Computed values

At the DD-r2SCAN level, the hafnium–vacancy complex (Hf_Si–V_N) in β-Si3N4 (on N bonded to 3 Si at 1.73 Å on average, magnetization 1 μB per cell at charge +2 and 0 μB per cell at charge +1) (remark: one charge is never the lowest (negative U); one vibration describes it poorly; from an extrapolated curve; such barriers missed their lab check, and real ones can be far lower) shows a non-radiative hole-capture barrier by Marcus theory, starting from charge state +1 of 0.10 eV.
At the HSE06 level, a technetium atom occupying a titanium lattice site (Tc_Ti) in rutile TiO2 (spin-polarized, total moment 2 μB at charge state +1 and 3 μB at charge state 0) (remark: depends on the cell's size; the host also self-traps holes; such barriers missed their lab check, and real ones can be far lower) shows a non-radiative hole-capture barrier by Marcus theory, starting from charge state 0 of 0.07 eV.
According to HSE06, a copper atom occupying an aluminum lattice site (Cu_Al) in α-Al2O3 (spin-polarized, total moment 1 μB at charge state +1 and 2 μB at charge state 0) (remark: from an extrapolated curve; such barriers missed their lab check, and real ones can be far lower) has a non-radiative hole-capture barrier by Marcus theory, starting from charge state 0 of 0.09 eV.
According to DD-r2SCAN, the oxygen–vacancy complex (O_C–V_C) in 4H-SiC (first defect on the hexagonal (h) and second on the cubic (k) C site, net magnetic moment 0 μB when the charge is +2 and 1 μB when it is +1) (remark: such barriers missed their lab check, and real ones can be far lower) has a Marcus-theory energy barrier to electron capture, initial charge +2 of 1.08 eV, a classical hole capture barrier at charge +1 from the configuration coordinate diagram of 0.43 eV and a non-radiative hole-capture barrier by Marcus theory, starting from charge state +1 of 0.27 eV.
According to r2SCAN, an arsenic atom occupying an oxygen lattice site (As_O) in monoclinic ZrO2 (P21/c) (on O bonded to 3 Zr at 2.09 Å on average, magnetization 1 μB per cell at charge 0 and 0 μB per cell at charge -1) (remark: it has rearranged away from the named sites; one charge is never the lowest (negative U); the host also self-traps holes; such barriers missed their lab check, and real ones can be far lower) has a non-radiative hole-capture barrier by Marcus theory, starting from charge state -1 of 0.99 eV.
According to HISS, Al on Si's site next to Pt on Si's site in diamond cubic Si (Fd-3m) (net spin 1 μB at charge 0 and 0 μB at charge -1) (remark: the spin is unsure; such barriers missed their lab check, and real ones can be far lower) has a Marcus-theory energy barrier to electron capture, initial charge 0 of 0.28 eV and a non-radiative hole-capture barrier by Marcus theory, starting from charge state -1 of 0.46 eV.
At the DD-r2SCAN level, Se on O's site in beta-Ga2O3 (C2/m) (on the O site with 3 Ga neighbours at a mean 1.91 Å, net spin 0 μB at charge +2 and 1 μB at charge +1) (remark: a lower electronic state was found; one charge is never the lowest (negative U); one vibration describes it poorly; such barriers missed their lab check, and real ones can be far lower) shows a Marcus-theory energy barrier to electron capture, initial charge +2 of 0.03 eV.